Calculated properties

Q: What does BEEF-vdW give for the point defect Na_Nb in intermetallic NbPt2 (Immm, #71) (1 out of 9) (remark: doubtful: it includes the strain energy of another functional's geometry)?
A: The substitution energy is 2.9 eV.